Simulation summary

r2SCAN gives the (111) surface of TiB2O5 (Pbcn) a surface energy of 0.55 J/m².
r2SCAN gives the (103) surface of NbPd2 (I4/mmm) a surface energy of 2.28 J/m².
r2SCAN predicts that Au2AlGe3As (Pmma) has a formation energy of -0.11 eV per atom.
r2SCAN predicts that a (110)-oriented B2 RuGa surface has a work function of 4.73 eV.
r2SCAN gives CsSr2Au3 (Cmcm) a density of 7.62 g/cm³, an energy above competing phases of 20 meV/atom, a cohesive energy of 3.07 eV/atom and a states at Fermi level of 0.41 per eV per atom.
r2SCAN gives Sc3Hf4Co6 (P4/m) a largest atomic moment of 1.39 μB, a magnetisation of 0.24 T, a size of the spin polarisation at Fermi level of 52 % and a lead of parallel spins over the best other order of 49 meV per magnetic atom.
r²SCAN+rVV10 predicts that Sc5Tl2B8 (R-3m) has a density of 6.33 g/cm³, an energy above competing phases of 45 meV/atom, a cohesive energy of 5.82 eV/atom and a states at Fermi level of 0.34 per eV per atom.
r²SCAN+rVV10 gives a (001)-oriented Ba2Sr2O(O2)3 surface (Pmma) a semilocal ionisation energy of 3.46 eV and a semilocal electron affinity of 0.17 eV.
r²SCAN+rVV10 gives Bi2S (P-3m1) a net magnetic moment of 0.00 μB per atom.
r2SCAN predicts that Ba2Sr2Ga2TiTeO12 (R-3m) has a volume of 13.2 Å³ per atom.
r2SCAN predicts that Li8Al2S7 (P-1) has a net magnetic moment of 0.00 μB per atom.
r2SCAN predicts that Cs2Mg4SiF14 (C2/m) has a volume of 13.4 Å³ per atom.
r2SCAN predicts that tantalum oxyphosphate (TaO(PO4)) (Cmcm) has a density of 4.67 g/cm³, an energy above competing phases of -176 meV/atom and a cohesive energy of 6.43 eV/atom.
r2SCAN gives Ni3Pt11 (P2/m) a formation energy of -0.07 eV per atom.
r2SCAN gives a neutral O monovacancy in CuAl3O6 (P-1) (O-rich regime) a formation energy of 2.28 eV.
r2SCAN gives Ga19B5N24 (P1) (spin polarization neglected) a formation energy of -0.61 eV per atom.